Computed values

GGA-PBEsol predicts that MnTa (space group Cmmm) has a net magnetic moment μ of 0.2 μB/atom.
SevenNet-l3i5 (machine-learned potential) predicts that Cu₃In₂AlO₆ (space group P3̄m1) (+1% biaxial strain in the (10-10) plane, other dimensions held) has an E_strain of 3.090 meV/atom and a mean in-plane stress (negative in compression) of 3.766 GPa.
LDA gives a two-dimensional crystal of BiSbBr₆ a lowest zone-center optical phonon frequency (negative if imaginary) of 28.64 1/cm.
MACE-MPA-0+D3(BJ) (machine-learned potential) gives CuNbO₃ (space group Cc) a Θ_D (elastic) of 386.1 K.
GGA-PBEsol predicts that W₃Mo₅N₈ (space group C2/m) (+2% uniaxial strain along [001]) has a DOS near E_F (about ±0.4 eV) of 0.445 states/eV per atom, an E_strain of 5.742 meV/atom and a longitudinal stress in uniaxial tension (+) or compression (−) of 9.486 GPa.
GGA-PBEsol predicts that CsCl-type RuSi (-3% uniaxial strain along [110]) (remark: without LO-TO splitting) has a maximum zone-center phonon frequency (no LO-TO splitting) of 304 1/cm.
SevenNet-0 (machine-learned potential) predicts that ZrTiSi₄ (space group Pmmn) (+3% biaxial strain in the (010) plane) has an E_strain of 12.71 meV/atom and a mean in-plane stress (negative in compression) of 4.290 GPa.
GGA-PBEsol gives a two-dimensional crystal of Mo₂ReS₅Se (+2% uniaxial strain along a shortest lattice vector, other dimensions held) a DOS near E_F (about ±0.2 eV) of 0.435 states/eV per atom, an E_strain of 3.032 meV/atom and a uniaxial membrane stress (negative in compression) of 1.879 N/m.